DFT results

| compound | symmetry | theory | bulk modulus B_0 [GPa] |
|---|---|---|---|
| Pb4NaRb3 | Cmcm | r²SCAN+rVV10 | 14 |